Computed values

Tl2Hg3Se4 [C2/c]
functional: r2SCAN+rVV10 shifted to the HSE06 gap
theoretical absorption edge offset above E$_{g}$: 0.38 eV
photon energy at which the direct absorption coefficient reaches 10 μm⁻¹: 2.42 eV
direct absorption coefficient at 589 nm: 0.90 per μm
maximum theoretical PV efficiency for a 0.5-micrometer-thick absorber (direct absorption only): 17.8 %

Pb$_{2}$PoI$_{2}$ [#166]
functional: r2SCAN+rVV10 shifted to the HSE06 gap
theoretical absorption edge offset above E$_{g}$: 0.39 eV
photon energy at which the direct absorption coefficient reaches 10 μm⁻¹: 2.44 eV
direct absorption coefficient at 589 nm: 1.0 per μm
maximum theoretical PV efficiency for a 0.5-micrometer-thick absorber (direct absorption only): 19.3 %

Tl$_{2}$BaCeSe$_{4}$ [#10]
functional: r2SCAN+rVV10 shifted to the HSE06 gap
theoretical absorption edge offset above E$_{g}$: 0.58 eV
photon energy at which the direct absorption coefficient reaches 10 μm⁻¹: 1.72 eV
direct absorption coefficient at 589 nm: 8.7 per μm
maximum theoretical PV efficiency for a 0.5-micrometer-thick absorber (direct absorption only): 14.5 %

Na$_{3}$CuF$_{7}$ [#8]
functional: r2SCAN shifted to the HSE06 gap
theoretical absorption edge offset above E$_{g}$: 0.01 eV
photon energy at which the direct absorption coefficient reaches 10 μm⁻¹: 2.29 eV
direct absorption coefficient at 589 nm: 2.2 per μm
maximum theoretical PV efficiency for a 0.5-micrometer-thick absorber (direct absorption only): 24.7 %

PbPtTiO$_{6}$ [#163]
functional: r2SCAN shifted to the HSE06 gap
theoretical absorption edge offset above E$_{g}$: 0.17 eV
photon energy at which the direct absorption coefficient reaches 10 μm⁻¹: 2.26 eV
direct absorption coefficient at 589 nm: 3.6 per μm
maximum theoretical PV efficiency for a 0.5-micrometer-thick absorber (direct absorption only): 23.3 %

KGaAsH [P3m1]
functional: r2SCAN shifted to the HSE06 gap
theoretical absorption edge offset above E$_{g}$: 0.02 eV
photon energy at which the direct absorption coefficient reaches 10 μm⁻¹: 2.39 eV
direct absorption coefficient at 589 nm: 4.4 per μm
maximum theoretical PV efficiency for a 0.5-micrometer-thick absorber (direct absorption only): 24.3 %

NpTe$_{2}$Br$_{2}$ [#12]
functional: r2SCAN+rVV10 shifted to the HSE06 gap
theoretical absorption edge offset above E$_{g}$: 0.44 eV
photon energy at which the direct absorption coefficient reaches 10 μm⁻¹: 1.00 eV
maximum theoretical PV efficiency for a 0.5-micrometer-thick absorber (direct absorption only): 11.0 %

Ba$_{2}$ZnP$_{2}$ [#72]
functional: r2SCAN+rVV10 shifted to the HSE06 gap
theoretical absorption edge offset above E$_{g}$: 0.27 eV
photon energy at which the direct absorption coefficient reaches 10 μm⁻¹: 2.31 eV
direct absorption coefficient at 589 nm: 6.0 per μm
maximum theoretical PV efficiency for a 0.5-micrometer-thick absorber (direct absorption only): 25.0 %